Task: estimate the B3PW91 result for ordered Sn₀.₅Ge₀.₅O₂ (space group Cmmm, no. 65) ((1+1) SL).
Answer: theoretical bandgap 3.26 eV

Q: What does PBEsol give for V₂CSn MAX phase?
A: The theoretical bandgap is 0.00 eV.